DFT results

According to r²SCAN, Ti4SnC2Sb (space group P-6m2) has an ωp of 4.44 eV, a r.m.s. Fermi speed of 4.65 ×10⁵ m/s, a bulk resistivity × electron mean free path of 12.0 ×10⁻¹⁶ Ω m², a smallest principal plasma frequency of 2.57 eV, an ωp,max of 5.12 eV and a resistivity–mean free path product along the best axis of 9.06 ×10⁻¹⁶ Ω m².
At the r²SCAN level, La2Pd6Ga (space group P-3m1) shows a L* of 77, a CIELAB a* of -1, a CIE 1976 b* coordinate of 1 and a CIE 1976 a,b chroma of 1.